Simulation summary

Within MS2, NiCo2Te4 (space group No. 227) (remark: doubtful: it includes the strain energy of another functional's geometry) is found to have an energy of formation of -0.33 eV per atom. TiNi2AuZn2 (space group P4mm) (-2.4% biaxial strain in the (100) plane) was studied in DFT-PBE, where its volume equals 13.8 Å³ per atom.